First-principles data

Formula & Symmetry & Method & Calculated band gap [eV] & measured \\
\hline
AlSiCN & Pca2$_{1}$, orthorhombic & HSE06 & 4.3 & - \\
(NH4)4(CO3)(HCO3)2·H2O & Fmm2 & HSE06 & 6.7 & - \\
TaAlO$_{4}$ & C2/m, monoclinic & HSE06 & 5.8 & - \\
InAlTeS2 & Cmc21 & HSE06+D3 & 2.0 & - \\
AlBa$_{3}$Sb$_{3}$ & Cmce, orthorhombic & HSE06 & 1.0 & - \\
YN & P6$_{3}$/mmc, hexagonal & HSE06 & 1.7 & YN (Fm-3m): band gap 1.5 eV \\
Na2SiO3 & Cmc21 & HSE06 & 5.8 & - \\
K3FeO3 & C2/m & r²SCANh & 3.3 & - \\